r2SCAN + T-matrix predicts that a substitutional rhodium impurity at the silicon site (Rh_Si) in 4H-carborundum [#186] (4H host, defect with net charge +1 on the hexagonal silicon lattice site) (remark: not checked against measurements; the defect's scattering is probably a little low; a weak resonance can come from the cell's size) has a phonon-scattering resonance frequency f_res of 4.5 THz.